SbTe₂ [P3̄m1], (011̄1)-oriented surface
functional: r2SCAN+rVV10
E_vac − E_F: 4.74 eV

TlThN [P4/nmm], (102) surface
functional: DFT (r2SCAN)
E_vac − E_F: 3.11 eV